TiSi₂, slab cut parallel to the (001) plane, about 8 Å thick / r2SCAN meta-GGA / density of states within about 0.2 eV of the Fermi level: 0.711 states/eV per atom
(0001) hcp Cu surface (space group P6₃/mmc, no. 194), 4.1 Å film / r2SCAN meta-GGA / density of states within about 0.2 eV of the Fermi level: 0.338 states/eV per atom
(112̄0) hexagonal HfSe surface (space group P6̄m2, no. 187), 7.0 Å film / DFT (PBEsol) (remark: doubtful) / density of states within about 0.2 eV of the Fermi level: 0.597 states/eV per atom
(0 0 1) B1 TiC surface, 8.7 Å film / DFT-LDA / density of states within about 0.2 eV of the Fermi level: 0.158 states/eV per atom